Calculated properties

hexagonal Mg₄NiPdAl₂ (P-6m2), 1 + 1 superlattice by EAM (force field) → B_0 64 GPa